DFT results

1. adsorbed SF4 on a bare monoclinic HfO2 (-111) surface, coverage 0.76 per nm², intact: r²SCAN+rVV10 (remark: at best metastable, as a reacted form is lower in r2SCAN+rVV10) net Bader charge on the adsorbate -0.09 e, vacuum level shift on adsorption -0.18 eV
2. H2O on Cl/Ru(0001) at an Cl precoverage of 6.9 atoms/nm², 1.02 nm² cell: rev-vdW-DF2 net Bader charge on the adsorbate 0.05 e, work function change on adsorption -0.03 eV, highest harmonic wavenumber of the adsorbate 3164 cm-1
3. Ir(CH2CHCH2) adsorbed on Si-terminated IrSi(011) (axes b < a < c) precovered with 2.5 Cl per nm², 1.57 nm² cell: rev-vdW-DF2 net Bader charge on the adsorbate -0.39 e, work function change on adsorption -0.36 eV, highest harmonic wavenumber of the adsorbate 3120 cm-1
4. SiH(CH3)3 adsorbed on Ir(111) precovered with 2.5 Me-amd per nm², 1.61 nm² cell, Me-amd: N,N'-dimethylacetamidinate: rev-vdW-DF2 net Bader charge on the adsorbate -0.03 e, work function change on adsorption 0.19 eV, highest harmonic wavenumber of the adsorbate 3013 cm-1
5. BH2 on (CH3)3CN/Mo(321) at a precoverage of 3.0 (CH3)3CN/nm², 1.67 nm² cell: rev-vdW-DF2 (remark: the layer rearranges into a lower form than its reference; the search may have missed a lower arrangement of the layer) net Bader charge on the adsorbate -0.81 e, work function change on adsorption 0.01 eV, highest harmonic wavenumber of the adsorbate 1856 cm-1
6. Cl* on Si-terminated NbSi2(10-12) with CH3O* preadsorbed at a coverage of 7.8 nm⁻², 1.53 nm² cell: rev-vdW-DF2 (remark: the surface itself rearranges; the layer rearranges into a higher form than its reference, and a lower one may exist) net Bader charge on the adsorbate -0.62 e, work function change on adsorption 0.19 eV, highest harmonic wavenumber of the adsorbate 217 cm-1
7. Al(CH3)2 adsorbed on the mixed aluminum/rhodium-terminated (110) face of RhAl already covered with 11.9 fluorine atoms per square nanometer, 1.01 nm² cell: rev-vdW-DF2 (remark: the surface itself rearranges; the layer rearranges into a lower form than its reference; an adsorbed state may be short-lived; the layer has a lower arrangement that the search missed; may include a further rebuilding of the surface) net Bader charge on the adsorbate 0.95 e, work function change on adsorption -0.61 eV, highest harmonic wavenumber of the adsorbate 3016 cm-1
8. Al(CH3CH(CH2)CH3)(MeCp) adsorbed on Al-terminated D023-ZrAl3(110): rev-vdW-DF2 (remark: some starts fell apart, so it may be short-lived) net Bader charge on the adsorbate -0.47 e, work function change on adsorption (one adsorbate per 2.45 nm²) -0.26 eV, highest harmonic wavenumber of the adsorbate 3120 cm-1
9. CH2N adsorbed on Al-terminated Ni2Al3(10-11): rev-vdW-DF2 net Bader charge on the adsorbate -2.35 e, work function change on adsorption (one adsorbate per 1.21 nm²) -0.08 eV, highest harmonic wavenumber of the adsorbate 2969 cm-1
10. O3 on PF3/Rh(111) at a precoverage of 3.0 PF3/nm², 1.01 nm² cell: rev-vdW-DF2 (remark: an adsorbed state may be short-lived; only a state on top of the layer, and a chemisorbed one may have been missed; it may split as it lands) net Bader charge on the adsorbate -0.12 e, work function change on adsorption 0.40 eV, highest harmonic wavenumber of the adsorbate 1118 cm-1
11. SiH2I on nickel-terminated δ-Ni2Si(100) (axes b < a < c) with a pre-existing iodine coverage of 5.7 atoms per nm², 1.05 nm² cell: rev-vdW-DF2 (remark: an adsorbed state may be short-lived) net Bader charge on the adsorbate 0.18 e, work function change on adsorption -0.21 eV, highest harmonic wavenumber of the adsorbate 2149 cm-1
12. CF3C(O)CC(CF3)O adsorbed on Al/Cu-terminated θ-CuAl2(101): rev-vdW-DF2 net Bader charge on the adsorbate -3.29 e, work function change on adsorption (one adsorbate per 1.88 nm²) 0.38 eV, highest harmonic wavenumber of the adsorbate 1514 cm-1